- freestanding (101)-oriented tetragonal HfO$_{2}$ (P42/nmc) thin film with a thickness of 6 cation layers, indexed on a 3.6 × 3.6 × 5.2 Å cell, bare, doped with 2 N for O and 1 O vacancy per 45 Å² cell, dopants in the second cation layer: one-shot HSE06 on r2SCAN+rVV10 orbitals and geometries (remark: not checked against measurements; the doped film is only metastable) N dopant formation energy with NH$_{3}$ as the source and H$_{2}$O as the sink 2.093 eV per N